## low-density amorphous structure of InGaZnO₄ at 4.75 grams per cubic centimetre, In atom (bonded to 5 O; to 4 O without the defect; 2.84 Å from the defect) at interstitial H (charge +1; as a hydroxyl; nearest metals Ga at 2.5 Å, Ga at 2.7 Å, In at 2.8 Å, Ga at 3.3 Å and Ga at 3.9 Å)
r2SCAN meta-GGA results
remark: not checked against measurements; a learned potential made the glass; includes a lasting rearrangement of the glass; without the cell's charged background, about 0.2 eV higher per unit of positive charge; with the core hole its sign may differ
initial-state chemical shift of the In 1s binding energy from its mean in the defect-free film: 0.16 eV
initial-state ΔBE(In 1s) vs. the same atom without the defect: -0.20 eV